DFT results

Crystal	Space group	Case	Theory	Cell volume per atom [A^3/atom]
sodium zinc phosphide NaZnP	P4/nmm	uniaxial [001] strain of +3%	PBE	19.6
intermetallic Au₅Bi	R32	-	PBE+D3	19.6